Simulation summary

tantalum diffusion along the Σ9 (114)[1-10] symmetric tilt grain boundary in bcc Mo
functional: r²SCAN
remark: this method missed its lab check; may depend on the cell's width
activation energy for diffusion along [1-10] (including any defect formation energy): 3.42 eV
change in diffusion activation energy from bulk to boundary (direction of lowest activation energy): -1.07 eV
effective boundary activation energy with segregation, Q<sub>gb</sub> + E<sub>seg</sub>, minus the bulk activation energy (lowest-Q direction): -1.47 eV

F diffusion along the Σ9 (114)[1-10] symmetric tilt grain boundary in fcc Rh
functional: r²SCAN
remark: this method missed its lab check
activation energy for diffusion along [1-10] (including any defect formation energy): 0.99 eV
activation energy for diffusion along [22-1] (including any defect formation energy): 2.19 eV
change in diffusion activation energy from bulk to boundary (direction of lowest activation energy): -1.47 eV
effective boundary activation energy with segregation, Q<sub>gb</sub> + E<sub>seg</sub>, minus the bulk activation energy (lowest-Q direction): -2.33 eV

grain-boundary diffusion of P along the (20-21)[1-210] symmetric tilt boundary of hcp Ru
functional: r²SCAN
remark: this method missed its lab check
activation energy for diffusion along [1-210] (including any defect formation energy): 2.60 eV
activation energy for diffusion along [10-1-4] (including any defect formation energy): 4.16 eV
change in diffusion activation energy from bulk to boundary (direction of lowest activation energy): -1.02 eV
effective boundary activation energy with segregation, Q<sub>gb</sub> + E<sub>seg</sub>, minus the bulk activation energy (lowest-Q direction): -2.38 eV